DFT results

Q: What does DFT (r2SCAN) give for N hopping between interstitial positions in Al2Cu (space group I4/mcm, No. 140) (remark: not checked against measurements)?
A: The classical energy barrier to three-dimensional migration (no ZPE) is 2.75 eV and the zero-point-corrected energy barrier to three-dimensional migration is 2.72 eV.

Q: What does RPBE on rescaled r2SCAN geometries give for O hopping between interstitial positions in AlRu (space group Pm-3m, No. 221) (remark: not checked against measurements)?
A: The classical energy barrier to three-dimensional migration (no ZPE) is 1.37 eV and the activation energy for three-dimensional migration including r2SCAN zero-point energy is 1.35 eV.

Q: What does RPBE on rescaled r2SCAN geometries give for C hopping between interstitial positions in Al2Pt (space group Fm-3m, No. 225) (remark: not checked against measurements; a lower, broken-up form of the interstitial isn't counted)?
A: The classical energy barrier to three-dimensional migration (no ZPE) is 0.91 eV and the activation energy for three-dimensional migration including r2SCAN zero-point energy is 0.88 eV.

Q: What does RPBE on rescaled r2SCAN geometries give for H migration by the interstitial mechanism in NiSi (space group Pnma) (remark: not checked against measurements)?
A: The classical energy barrier to three-dimensional migration (no ZPE) is 0.41 eV and the activation energy for three-dimensional migration including r2SCAN zero-point energy is 0.40 eV.

Task: estimate the r2SCAN+rVV10 on rescaled r2SCAN geometries result for N hopping between interstitial positions in Nb (space group Im-3m, No. 229) (remark: the same calculation in r2SCAN missed its lab check on diffusivities).
Answer: classical energy barrier to three-dimensional migration (no ZPE) 1.49 eV and activation energy for three-dimensional migration including r2SCAN zero-point energy 1.46 eV

Task: estimate the DFT (r2SCAN) result for Cl hopping between interstitial positions in Al3Ti (space group I4/mmm, No. 139) (remark: not checked against measurements).
Answer: classical energy barrier to three-dimensional migration (no ZPE) 0.56 eV and zero-point-corrected energy barrier to three-dimensional migration 0.54 eV

Q: What does RPBE on rescaled r2SCAN geometries give for Ar hopping between interstitial positions in AlNi (space group Pm-3m, No. 221) (remark: not checked against measurements; the small cell strains the interstitial, raising its energy; the small cell strains the saddle, raising its energy)?
A: The classical energy barrier to three-dimensional migration (no ZPE) is 0.14 eV and the activation energy for three-dimensional migration including r2SCAN zero-point energy is 0.13 eV.

Task: estimate the RPBE on rescaled r2SCAN geometries result for N hopping between interstitial positions in Ir (space group Fm-3m, No. 225) (remark: the same calculation in r2SCAN missed its lab check on diffusivities).
Answer: classical energy barrier to three-dimensional migration (no ZPE) 2.07 eV and activation energy for three-dimensional migration including r2SCAN zero-point energy 2.03 eV

Q: What does r2SCAN+rVV10 on rescaled r2SCAN geometries give for F hopping between interstitial positions in TiN (space group Fm-3m, No. 225) (remark: not checked against measurements)?
A: The classical energy barrier to three-dimensional migration (no ZPE) is 1.19 eV and the activation energy for three-dimensional migration including r2SCAN zero-point energy is 1.16 eV.

Task: estimate the DFT (r2SCAN) result for H hopping between interstitial positions in Al2Au (space group Fm-3m, No. 225) (remark: not checked against measurements).
Answer: classical energy barrier to three-dimensional migration (no ZPE) 0.10 eV and zero-point-corrected energy barrier to three-dimensional migration 0.04 eV

Q: What does PBEsol on rescaled r2SCAN geometries give for C hopping between interstitial positions in AlTi (space group P4/mmm, No. 123) (remark: not checked against measurements; run without spin, though r2SCAN would give the crystal moments; reaching this path from the most stable site may cost more)?
A: The classical energy barrier to three-dimensional migration (no ZPE) is 2.61 eV and the activation energy for three-dimensional migration including r2SCAN zero-point energy is 2.56 eV.

Task: estimate the PBEsol on rescaled r2SCAN geometries result for H migration by the interstitial mechanism in Ti2AlN (space group P63/mmc) (remark: not checked against measurements).
Answer: classical energy barrier to three-dimensional migration (no ZPE) 2.91 eV and activation energy for three-dimensional migration including r2SCAN zero-point energy 3.01 eV

Task: estimate the PBEsol on rescaled RPBE geometries result for H migration by the interstitial mechanism in Fe (space group Im-3m) (ferromagnetic) (remark: the same calculation in RPBE missed its lab check on activation energies).
Answer: classical energy barrier to three-dimensional migration (no ZPE) 0.09 eV and 3D diffusion barrier with RPBE zero-point correction 0.04 eV

Task: estimate the DFT (r2SCAN) result for He hopping between interstitial positions in Cu (space group Fm-3m, No. 225) (remark: not checked against measurements).
Answer: classical energy barrier to three-dimensional migration (no ZPE) 0.08 eV and zero-point-corrected energy barrier to three-dimensional migration 0.06 eV

Q: What does DFT (r2SCAN) give for F hopping between interstitial positions in RuSi (space group Pm-3m, No. 221) (remark: not checked against measurements)?
A: The classical energy barrier to three-dimensional migration (no ZPE) is 0.75 eV and the zero-point-corrected energy barrier to three-dimensional migration is 0.72 eV.

Q: What does r2SCAN+rVV10 on rescaled r2SCAN geometries give for N hopping between interstitial positions in Pt (space group Fm-3m, No. 225) (remark: the same calculation in r2SCAN missed its lab check on diffusivities; run without spin, though r2SCAN would give the crystal moments)?
A: The classical energy barrier to three-dimensional migration (no ZPE) is 1.82 eV and the activation energy for three-dimensional migration including r2SCAN zero-point energy is 1.78 eV.

Task: estimate the RPBE on rescaled r2SCAN geometries result for I hopping between interstitial positions in W (space group Im-3m, No. 229) (remark: not checked against measurements; the small cell strains the interstitial, raising its energy; the small cell strains the saddle, raising its energy).
Answer: classical energy barrier to three-dimensional migration (no ZPE) 0.40 eV and activation energy for three-dimensional migration including r2SCAN zero-point energy 0.39 eV

Task: estimate the r2SCAN+rVV10 on rescaled r2SCAN geometries result for Cl hopping between interstitial positions in Ta2N (space group P-31m, No. 162) (at rest Cl takes a site of N and pushes that atom out) (remark: not checked against measurements; the lowest interstitial has a host atom off its site, which may take a high barrier to reach; the small cell strains the saddle, raising its energy; reaching this path from the most stable site may cost more).
Answer: classical energy barrier to three-dimensional migration (no ZPE) 2.02 eV and activation energy for three-dimensional migration including r2SCAN zero-point energy 2.01 eV

Task: estimate the RPBE on rescaled r2SCAN geometries result for N hopping between interstitial positions in TiSi (space group Pnma, No. 62) (remark: not checked against measurements).
Answer: classical energy barrier to three-dimensional migration (no ZPE) 1.40 eV and activation energy for three-dimensional migration including r2SCAN zero-point energy 1.39 eV

Q: What does PBEsol on rescaled r2SCAN geometries give for Cl hopping between interstitial positions in ScAl3 (space group Pm-3m, No. 221) (remark: not checked against measurements)?
A: The classical energy barrier to three-dimensional migration (no ZPE) is 0.34 eV and the activation energy for three-dimensional migration including r2SCAN zero-point energy is 0.34 eV.

Task: estimate the PBEsol on rescaled r2SCAN geometries result for F hopping between interstitial positions in Ni2Si (space group Pnma, No. 62) (remark: not checked against measurements).
Answer: classical energy barrier to three-dimensional migration (no ZPE) 0.65 eV and activation energy for three-dimensional migration including r2SCAN zero-point energy 0.63 eV

Task: estimate the DFT (r2SCAN) result for C hopping between interstitial positions in Ni3Si (space group Pm-3m, No. 221) (remark: not checked against measurements).
Answer: classical energy barrier to three-dimensional migration (no ZPE) 2.13 eV and zero-point-corrected energy barrier to three-dimensional migration 2.07 eV

Q: What does r2SCAN+rVV10 on rescaled r2SCAN geometries give for O hopping between interstitial positions in TaN (space group P-62m, No. 189) (on the way O takes a site of N and pushes that atom out) (remark: not checked against measurements; a lower path may have been missed)?
A: The classical energy barrier to three-dimensional migration (no ZPE) is 5.05 eV and the activation energy for three-dimensional migration including r2SCAN zero-point energy is 5.01 eV.

Task: estimate the PBEsol on rescaled r2SCAN geometries result for H hopping between interstitial positions in Ta (space group Im-3m, No. 229) (remark: the same calculation in r2SCAN missed its lab check on activation energies).
Answer: classical energy barrier to three-dimensional migration (no ZPE) 0.18 eV and activation energy for three-dimensional migration including r2SCAN zero-point energy 0.14 eV

Task: estimate the RPBE on rescaled r2SCAN geometries result for H hopping between interstitial positions in MoN (space group Pnma, No. 62) (remark: not checked against measurements).
Answer: classical energy barrier to three-dimensional migration (no ZPE) 0.81 eV and activation energy for three-dimensional migration including r2SCAN zero-point energy 0.79 eV

Q: What does DFT (r2SCAN) give for I migration by the interstitial mechanism in Rh (space group Fm-3m) (on the way I takes a site of Rh and pushes that atom out) (remark: not checked against measurements; the small cell strains the interstitial, raising its energy; the small cell strains the saddle, raising its energy; the barrier differs much at the rougher settings that chose the path)?
A: The classical energy barrier to three-dimensional migration (no ZPE) is 0.85 eV and the zero-point-corrected energy barrier to three-dimensional migration is 0.82 eV.

Task: estimate the DFT (r2SCAN) result for H hopping between interstitial positions in VSi2 (space group P6222, No. 180) (remark: not checked against measurements).
Answer: classical energy barrier to three-dimensional migration (no ZPE) 0.51 eV and zero-point-corrected energy barrier to three-dimensional migration 0.50 eV

Q: What does r2SCAN+rVV10 on rescaled r2SCAN geometries give for Cl migration by the interstitial mechanism in Ru (space group P63/mmc) (remark: not checked against measurements; the small cell strains the interstitial, raising its energy; the small cell strains the saddle, raising its energy)?
A: The classical energy barrier to three-dimensional migration (no ZPE) is 0.91 eV and the activation energy for three-dimensional migration including r2SCAN zero-point energy is 0.90 eV.

Task: estimate the r2SCAN+rVV10 on rescaled r2SCAN geometries result for H hopping between interstitial positions in AlRh (space group Pm-3m, No. 221) (remark: not checked against measurements).
Answer: classical energy barrier to three-dimensional migration (no ZPE) 0.35 eV and activation energy for three-dimensional migration including r2SCAN zero-point energy 0.36 eV

Task: estimate the r2SCAN+rVV10 on rescaled r2SCAN geometries result for H hopping between interstitial positions in AlV2C (space group P63/mmc, No. 194) (remark: not checked against measurements).
Answer: classical energy barrier to three-dimensional migration (no ZPE) 2.21 eV and activation energy for three-dimensional migration including r2SCAN zero-point energy 2.31 eV

Task: estimate the PBEsol on rescaled r2SCAN geometries result for F migration by the interstitial mechanism in IrO2 (space group P42/mnm) (remark: not checked against measurements).
Answer: classical energy barrier to three-dimensional migration (no ZPE) 2.18 eV and activation energy for three-dimensional migration including r2SCAN zero-point energy 2.17 eV

Task: estimate the RPBE on rescaled r2SCAN geometries result for F hopping between interstitial positions in AlOs (space group Pm-3m, No. 221) (remark: not checked against measurements).
Answer: classical energy barrier to three-dimensional migration (no ZPE) 0.41 eV and activation energy for three-dimensional migration including r2SCAN zero-point energy 0.40 eV